{"compound": "Nb3 Ta2 Zr1", "space_group": "P4/mmm, #123", "method": "HSE06", "ΔEf [eV per atom]": 0.07}
{"compound": "ordered Cs0.25K0.25Rb0.5NaTe", "space_group": "I4mm, #107", "method": "AM05", "remark": "doubtful: it includes the strain energy of another functional's geometry", "ΔEf [eV per atom]": -0.97}
{"compound": "As1 P1 S4 Sb4", "space_group": "Cm, #8", "method": "rVV10", "ΔEf [eV per atom]": -0.26}
{"compound": "Au3 Pd1", "space_group": "Fmmm, #69", "method": "HSE06", "near-Fermi-level density of states (DOS, window half-width ≈ 0.4 eV) [states/eV per atom]": 0.239, "maximum zone-centre vibrational frequency of the computational cell [cm^-1]": 165.4}
{"compound": "Bi1 In1 Na2 Se4", "space_group": "P2/m, #10", "method": "SevenNet-0 (machine-learned potential)", "ΔEf [eV per atom]": -0.77}
{"compound": "cubic perovskite BaNbO3", "space_group": "Pm-3m, #221", "method": "r²SCAN", "lowest ω_opt(Γ) (< 0 if imaginary) [cm^-1]": 136.0}
{"compound": "ordered Mg0.25Cd0.5Zn0.25Te", "space_group": "I-4, #82", "method": "PBEsol", "K0 [GPa]": 42}
{"compound": "Al1 Cu1 Pd1 Rh1", "space_group": "F-43m, #216", "system": "3 GPa", "method": "HSE06", "remark": "without LO-TO splitting", "highest optical phonon frequency at Γ [cm^-1]": 288}